Calculated properties

Formula; Space group; System; Functional; Result
lithium strontium bismuth antimonide (Li₄Sr₄Bi₃Sb); No. 107; -; r2SCAN; "orientationally averaged effective hole mass (harmonic average) 0.236 m₀; Hill shear modulus 23.85 GPa; Young's modulus E in the Hill approximation 57.55 GPa; excess enthalpy over a mechanical mixture of P4/nmm LiSrBi and P4/nmm LiSrSb 1.207 meV per atom; isotropic Poisson ratio (VRH) 0.206; polycrystalline longitudinal sound velocity 3.464 km/s"
Rh3Co4; R3m; -; LDA; "DOS within ~0.4 eV of E_F 1.457 states/eV per atom; spin polarization near the Fermi level -23.07 %; largest on-site spin moment 1.689 Bohr magnetons"
PbN3Br; Pnma; (010) surface, 6.3 Å film; HISS; theoretical band-gap energy 3.44 eV
Ba-Ir-Ga compound BaIr₂Ga₉; No. 191; -; MS-B86bl; DOS within ~0.4 eV of E_F 0.198 states/eV per atom
CaCo2SiGe; I4mm; -; r2SCAN+rVV10; DOS within ~0.4 eV of E_F 0.434 states/eV per atom
Y-Pt-Ga-Sn compound Y₃PtGa₃Sn₂; No. 189; -; PBEsol; "DOS within ~0.2 eV of E_F 0.454 states/eV per atom; Hill shear modulus 32.34 GPa; Young's modulus E in the Hill approximation 85.09 GPa; second-order elastic constant C11 97.95 GPa; second-order elastic constant C12 66.90 GPa; second-order elastic constant C13 53.64 GPa"
Hf-Al-Sn compound Hf₅AlSn₂; No. 15; scandium substitutional on hafnium (Sc_{Hf}) (15-fold site), 1 in 20; HSE06; energy of substitution -0.13 eV
SrB2PbO6; R-3; neutral Sr vacancy, 40-atom cell; PBEsol; "net spin magnetisation per cell 2 Bohr magnetons; largest on-site spin moment 0.111 Bohr magnetons"
Ir4MgCd2Si; Amm2; -; PBEsol; V/N 14.9 Å³/atom
Mg-La-Zn compound Mg₈LaZn₄; No. 12; -; MS0; DOS within ~0.4 eV of E_F 0.353 states/eV per atom
gadolinium aluminum fluoride (GdAlF₆); No. 225; -; HSE06; theoretical band-gap energy 9.40 eV
Te2As2S; R-3m; -; LDA; "orientationally averaged effective hole mass (harmonic average) 0.292 m₀; Hill shear modulus 26.65 GPa; Young's modulus E in the Hill approximation 65.98 GPa; second-order elastic constant C11 118.0 GPa; second-order elastic constant C12 26.30 GPa"